Calculated properties

DFT-HSE06 run on Rb2CaMgSb2 [P-4m2] finished: theoretical VBM–CBM gap = 1.78 eV
DFT-PBEsol run on Cd3WN4 [I-42m, No. 121] finished: C33 = 163.6 GPa, C44 = 48.01 GPa, Hill-averaged Poisson ratio = 0.363, polycrystalline longitudinal sound velocity = 4.775 km/s, transverse elastic wave velocity in the polycrystal = 2.216 km/s, elastic Debye temperature θ_D = 301.4 K
DFT-PBEsol run on CdHgZnTe3 [Cm, No. 8] (remark: doubtful: the gap is so narrow that the bands may be inverted) finished: m_e* = 0.03 mₑ
DFT-PBEsol run on half-Heusler MgAuSn finished: E_form = -0.48 eV atom⁻¹
SevenNet-l3i5 (machine-learned potential) run on Rh2Cu3Al3 [P-62m] finished: B_0 = 134 GPa
DFT-PBEsol run on Fe6MnPdB4 [Amm2, No. 38] finished: B_0 = 229 GPa
WC run on V2PtGa [P4/mmm, No. 123] (remark: doubtful: it includes the strain energy of another functional's geometry) finished: E_form = -0.41 eV atom⁻¹
DFT (LDA) run on TiPtPd2 [P4/mmm, No. 123], on the lattice of HfPtPd2 finished: electronic DOS in a window of about ±0.2 eV centered on the Fermi energy = 0.472 states/eV per atom, Fermi-surface average of v_F = 2.192 10⁵ m/s
PET-OMAD-S (machine-learned potential) run on ZrTiHf2O8 [Immm, No. 71] finished: cell volume per atom = 11.9 Å^3/atom
DFT-r2SCAN run on GeSc2STe3 [R3m, No. 160], +1% biaxial strain in the (0001) plane, other dimensions held finished: electronic DOS in a window of about ±0.2 eV centered on the Fermi energy = 0.250 states/eV per atom
DFT-PBEsol run on TaPd [P4/nmm, No. 129], +3% biaxial strain in the (001) plane finished: lowest ω_opt(Γ) (< 0 if imaginary) = 125.9 cm^-1
DFT-r2SCAN run on Ru2Ga3 [I4/mmm, No. 139] finished: theoretical VBM–CBM gap = 0.00 eV
PET-OMAD-S (machine-learned potential) run on Cs4Pt2S2TeSe [Cm, No. 8], at 2 GPa finished: cell volume per atom = 29.2 Å^3/atom
DFT-r2SCAN run on BiCuSeTe [R-3m, No. 166] (remark: without LO-TO splitting) finished: highest optical phonon frequency at Γ = 167 cm^-1
WC run on In2AlGaPAs3 [Cm, No. 8] (remark: doubtful: it includes the strain energy of another functional's geometry) finished: E_mix (ref. In2Al2PAs3 and In2Ga2PAs3, both Fmm2) = 1.228 meV/atom
DFT-PBEsol run on Cs2CaMgI2Br4 [I4/mmm] finished: E_form = -1.83 eV atom⁻¹
DFT-r2SCAN run on Pd5Pt3Si4 [I-42m] finished: calculated density = 11.09 g/cm³, avg. NN distance r_NN = 2.460 Å, a = 5.601 Å, cell parameter along the c axis = 11.74 Å, avg. distance from Pt to its 10 NNs = 2.692 Å, avg. distance from Pd to its 10 NNs = 2.694 Å
DFT (LDA) run on Ti2GaN [P6_3/mmc, No. 194], on the lattice of Ti2AlN finished: electronic DOS in a window of about ±0.2 eV centered on the Fermi energy = 0.399 states/eV per atom
PET-OMat-S (machine-learned potential) run on Ag2GeS2Te [Imm2, No. 44] finished: E_form = -0.19 eV atom⁻¹
DFT-PBEsol run on CsBaGaCl6 [P312, No. 149] finished: C33 = 10.97 GPa, C44 = 5.40 GPa, Hill-averaged Poisson ratio = 0.354, polycrystalline longitudinal sound velocity = 2.525 km/s, transverse elastic wave velocity in the polycrystal = 1.200 km/s, elastic Debye temperature θ_D = 121.8 K
r2SCAN+D3(BJ) run on BiScO2S [P4mm, No. 99] finished: hole conductivity effective mass (directional harmonic mean) = 0.625 mₑ
DFT-HSE06 run on Pb2HgSnTe4 [P4mm] finished: electronic DOS in a window of about ±0.2 eV centered on the Fermi energy = 0.211 states/eV per atom
DFT-HSE06 run on MgHg3SeTe3 [Amm2, No. 38] finished: hole conductivity effective mass (directional harmonic mean) = 0.086 mₑ
DFT (LDA) run on Co4AlIn2Ge [Pmmm, No. 47], +3% biaxial strain in the (001) plane finished: theoretical VBM–CBM gap = 0.00 eV
DFT-PBEsol run on Ta5Hg [P4/mmm, No. 123] finished: lowest ω_opt(Γ) (< 0 if imaginary) = 40.70 cm^-1
r2SCAN+D3(BJ) run on ZrRh2Cu [Fm-3m, No. 225], on the lattice of NbRh2Cu finished: theoretical VBM–CBM gap = 0.00 eV
PET-MAD-S 1.6 (machine-learned potential) run on FeSi-type RuSi [P213], +1% uniaxial strain along [110], other dimensions held (remark: without LO-TO splitting) finished: highest optical phonon frequency at Γ = 402 cm^-1
DFT-r2SCAN run on CdZn3Se4 [R3m] finished: lowest ω_opt(Γ) (< 0 if imaginary) = 33.63 cm^-1, lattice thermal conductivity (κ_xx + κ_yy + κ_zz)/3 at 300 K = 6.831 W/mK, κ_ph(300 K) perpendicular to the c axis = 7.737 W/mK, mean κ_lat of the monoisotopic crystal at T = 300 K = 7.076 W/mK
DFT-r2SCAN run on InGa2Sb3 [Pmm2] finished: E_form = -0.22 eV atom⁻¹
DFT-r2SCAN run on Sn3Ge2CPb2 [R3m, No. 160] (remark: doubtful: the cell and its end members may not have kept one structure) finished: E_mix (ref. Sn3Ge3Pb2 and Sn3C3Pb2, both R3m) = 138.3 meV/atom
DFT-r2SCAN run on In4GaSb5 [Imm2, No. 44] (remark: doubtful: the gap is so narrow that the bands may be crossed or inverted) finished: theoretical VBM–CBM gap = 0.04 eV [experimental value: Ga0.2In0.8Sb (alloy, F-43m): band gap 0.23 eV (polycrystal, 300 K, electrical and optical)]
DFT-HSE06 run on Pb2GeSi5 [P3m1, No. 156] finished: cell volume per atom = 24.8 Å^3/atom